optB88-vdW+U predicts that CaCu2Al (R-3m) has a volume of 19.2 Å³/atom. HSE06+D3 predicts that C5H8S3 (C2/c) has a volume of 12.1 Å³/atom. r²SCAN gives WNi (Pmma) a volume of 13.0 Å³/atom. HSE predicts that Au4Ga3Bi3 (P3m1) has a volume of 23.5 Å³/atom. HSE gives gamma′-Ni3Al a volume of 11.1 Å³/atom. TM predicts that MgY2S3 (P-3m1) has a volume of 19.8 Å³/atom. r²SCAN predicts that MnPt2Pd8 (C2/m) (no spin) has a volume of 14.6 Å³/atom. MACE-MPA-0 (machine-learned potential) gives ordered Cd0.875Zn0.125Se0.125Te0.875 (R3m) ((0001)-plane biaxial strain: +1%) a volume of 35.5 Å³/atom.